Simulation summary

La3Au2Sb3 (space group P6_3/mmc) / r2SCAN+rVV10 / shear modulus 37.7 GPa / Young's modulus 95.9 GPa / Poisson ratio 0.27 / density 8.52 g/cm³ / hydrostatic bulk modulus 68.3 GPa / universal anisotropy index 0.31
YCuSnSe3 (space group P2_1/m) / r2SCAN meta-GGA / energy above hull 31 meV/atom / cohesive energy 4.23 eV/atom / density 5.71 g/cm³ / formation energy with spin-orbit coupling -1.084 eV/atom
TiPd12Cu3 (space group P4/mmm) / r2SCAN meta-GGA / mean Bader basin volume (Ti) 9.3 Å³ / mean Bader basin volume (Pd) 15.5 Å³ / mean Bader basin volume (Cu) 11.3 Å³
KTlGeO4 (space group P21/m) / r2SCAN shifted to the HSE06 gap / refractive index at long wavelengths 1.87 / electronic permittivity 3.50 / refractive index at 589 nm 1.95 / birefringence at long wavelengths 0.125 / birefringence at 589 nm 0.144 / onset of direct absorption at 1 per μm 2.70 eV